With rev-vdW-DF2, we obtain for the reaction Ru(C6H6)(chd)* → Ru(chd)* + C6H6* on Ru(0001) precovered with 7.5 O per nm² (1.59 nm² cell, chd: 1,3-cyclohexadiene) (remark: this method missed its lab check on clean surfaces' barriers; any barrier to entering the layer is left out; DFT didn't follow the whole path; the saddle is mainly another motion than the bond's breaking) an energy of the transition state relative to the gas-phase reactant of -0.22 eV. With r2SCAN+rVV10//rev-vdW-DF2, we obtain for the reaction Si2H6* → 2 SiH3* on Mo(110) precovered with 10.7 O per nm² (1.12 nm² cell) (remark: the same calculation in rev-vdW-DF2 missed its lab check on clean surfaces' barriers; the layer has a lower arrangement that the search missed; the layer rearranges into a higher form than its reference, and a lower one may exist) an energy of the transition state relative to the gas-phase reactant of -0.68 eV.